Computed values

Mg2TiS4 (P-3m1) | DD-RSH-CAM | calculated minimum direct band gap 2.908 eV